Computed values

triclinic CrMgSF₅ [P1] / HSE06 / theoretical E_g: 2.4 eV
orthorhombic ZnIr₂RhMg₂Y₃ [Amm2] / r²SCAN / theoretical E_g: 0.0 eV
tetragonal Tl₂SeBr₂Cl₄ [I4/mmm] / HSE06 / theoretical E_g: 2.6 eV
tetragonal Cu₃Rb₄Cl₁₀ [I4/mmm] / HSE06 / theoretical E_g: 0.0 eV
triclinic C₂₀H₁₈CoN₆O₁₀ [P1̄] / HSE06 / theoretical E_g: 3.5 eV
K3Tl2PtO6 [C2/m] / r²SCAN / theoretical E_g: 0.0 eV
monoclinic Ag₅SbS₆ [C2/m] / HSE06 / theoretical E_g: 0.0 eV
monoclinic NpLaSr₂O₆ [P2₁/c] / HSE06 / theoretical E_g: 3.2 eV
trigonal VZn₂Rb₃F₉ [P3̄m1] / HSE06 / theoretical E_g: 3.0 eV
KNa3Au2P2 [Pm] / HSE06 / theoretical E_g: 0.9 eV
orthorhombic Mo₂Ta₃B₆ [Cmmm] / r²SCAN / theoretical E_g: 0.0 eV
hexagonal lanthanum bromide / HSE06 / theoretical E_g: 4.6 eV; vs lab value: band gap 5.3 eV
tetragonal Pd₅Rh₄V₄ [I4/m] / r²SCAN / theoretical E_g: 0.0 eV
AlV3O9 [C2/c] / GW (G₀W₀@r2SCAN) / theoretical E_g: 4.6 eV
orthorhombic IrNiSi₂ [Pmc2₁] / r²SCAN / theoretical E_g: 0.0 eV
trigonal In₃Y₉O₂ [P3̄m1] / r²SCAN / theoretical E_g: 0.0 eV
cubic HfB₄H₁₆ [P4̄3m] / r2SCAN+rVV10 / theoretical E_g: 5.8 eV
orthorhombic CaLiSb [Pnma] / HSE06 / theoretical E_g: 1.2 eV
rhombohedral Pd₃K₃As₂ [R3̄m] / r2SCAN+rVV10 / theoretical E_g: 0.0 eV
rhombohedral Ru₄BiYb₃O₁₄ [R3̄m] / HSE06 / theoretical E_g: 1.1 eV
Ca2PdSb2 [C2/m] / HSE06 / theoretical E_g: 0.0 eV
CrRh6Cu [P4/mmm] / r²SCAN / theoretical E_g: 0.0 eV
Ti5NbBi2 [I4/mmm] / r²SCAN / theoretical E_g: 0.0 eV
Ca6Al3Si8N18 [P1] / HSE06 / theoretical E_g: 1.5 eV
triclinic C₁₈H₁₇BrOTi [P1̄] / HSE06 / theoretical E_g: 3.4 eV
tetragonal NiEuPH [P4/nmm] / HSE06 / theoretical E_g: 0.0 eV
cubic PuLiCs₂F₆ [Fm3̄m] / HSE06 / theoretical E_g: 4.1 eV
rhombohedral AuPt₄ [R3̄m] / r²SCAN / theoretical E_g: 0.0 eV
cubic Cd₂OsH₆ [Fm3̄m] / HSE06 / theoretical E_g: 3.7 eV
monoclinic TlCs₂AsCl₆ [P2₁/c] / r2SCAN+rVV10 / theoretical E_g: 1.6 eV
rhombohedral Ga₃Ag₃Mg [R3̄] / r²SCAN / theoretical E_g: 0.0 eV
triclinic Co₃CuTl₂F₁₂ [P1] / HSE06 / theoretical E_g: 1.9 eV